Task: estimate the HSE06 result for In3GaP3As in Cm (using the In3GaP3Sb cell parameters).
Answer: calculated smallest direct gap 0.798 eV

Task: estimate the rigid-ion Morse (force field) result for Ba6MgZnO8 in R32.
Answer: bulk modulus 59 GPa

Task: estimate the r²SCAN result for Sr2AsI in R-3m (+3% [1-100] uniaxial strain).
Answer: lowest optical phonon at the zone centre (negative if imaginary) 52.93 cm⁻¹

Task: estimate the N12-SX result for CV2 in P-3m1.
Answer: calculated band gap 0.0 eV
Experimentally, VC0.5 (alloy, orthorhombic, Pbcn) has a band gap of 0 eV (a metal, no gap).

Task: estimate the TASK result for BaMgGaSn2 in I-4m2.
Answer: density of states within about 0.2 eV of the Fermi level 0.414 states/eV per atom

Task: estimate the HSE06 result for GeTiO4 in Cc (-2% biaxial strain parallel to (100)).
Answer: lowest optical phonon at the zone centre (negative if imaginary) 22.58 cm⁻¹

Q: What does SevenNet-l3i5 (machine-learned potential) give for Sc2ZrN3 in Immm (-1.5% strain along the [010] axis, no transverse cell relaxation)?
A: The lowest optical phonon at the zone centre (negative if imaginary) is 171.4 cm⁻¹.

Task: estimate the PET-MAD-S 1.6 (machine-learned potential) result for moissanite-6H (SiC) (-0.5% biaxial strain parallel to (10-10)).
Answer: energy relative to the unstrained cell 0.825 meV/atom and mean in-plane stress, positive in tension -2.569 GPa

Task: estimate the HSE06+D3 result for AsCl2Br in P1 (at 6 gigapascals).
Answer: calculated smallest direct gap 2.351 eV

Task: estimate the PBEsol result for ScGa2AlN4 in Amm2 (+1.5% [100] uniaxial strain).
Answer: volume 12 Å³/atom

Task: estimate the r²SCAN result for hexagonal Pd2Ge in P-62m (+1% biaxial strain in the (0001) plane) (remark: without LO-TO splitting).
Answer: highest zone-center phonon frequency 228 cm-1

Q: What does r²SCAN+D3(BJ) give for MgCu2SiS4 in I-42m (+1.5% biaxial strain in the (001) plane)?
A: The static dielectric constant is 8.

Task: estimate the PBEsol result for Ta2Si3C5 in P3m1 (-2.25% uniaxial strain along [0001]) (remark: without LO-TO splitting).
Answer: highest zone-center phonon frequency 827 cm-1

Q: What does vdW-DF3-opt1 give for CsNaS in P-6m2?
A: The bulk modulus is 22 GPa.

Task: estimate the r²SCAN result for Mg2CdZnSe2S2 in Cm.
Answer: density 3.844 g/cm³, mean distance to the nearest neighbour 2.454 Å, lattice constant a 15.11 Å, lattice constant b 4.076 Å, lattice constant c 7.095 Å and β of the conventional cell 117.5 °

Q: What does LDA give for Ca3Ag2Ge in P4/mmm?
A: The density of states within about 0.2 eV of the Fermi level is 0.484 states/eV per atom.

Q: What does SCAN+rVV10 give for LaAg2Al2 in I4/mmm (-1.5% biaxial strain in the (110) plane)?
A: The calculated band gap is 0.0 eV.

Task: estimate the evGW0@r²SCAN result for LaGeN2F in Cmcm.
Answer: calculated band gap 3.0 eV

Task: estimate the HSE06 result for NaVI3 in P63/mmc (remark: not the ground state).
Answer: net magnetic moment 0.6 μB/atom

Q: What does MACE-MPA-0 (machine-learned potential) give for In3GaAs3Sb in Pmm2 (remark: without LO-TO splitting)?
A: The highest zone-center phonon frequency is 218 cm-1.

Q: What does WC give for MgScPt in I4mm (using the MgScNi cell parameters)?
A: The density of states within about 0.2 eV of the Fermi level is 0.618 states/eV per atom and the mean Fermi velocity is 4.701 10⁵ m/s.

Task: estimate the RS-DDH result for Ba2CdB2O6 in C2/m (+2% [010] uniaxial strain).
Answer: calculated smallest direct gap 6.215 eV

Task: estimate the HSE06 result for In5PAs2Sb2 in C2/m (+2.25% shear deformation between [001] and [010]).
Answer: density of states within about 0.2 eV of the Fermi level 0.375 states/eV per atom, energy relative to the unstrained cell 1.028 meV/atom and shear stress 0.597 GPa

Task: estimate the PBEsol result for ScAuC2 in Amm2 (using the ScNiC2 cell parameters).
Answer: density of states within about 0.2 eV of the Fermi level 0.229 states/eV per atom, mean Fermi velocity 4.442 10⁵ m/s, Drude plasma energy (mean over directions) 3.669 eV and resistivity times mean free path, ρλ (mean over directions) 19.24 10⁻¹⁶ Ω m²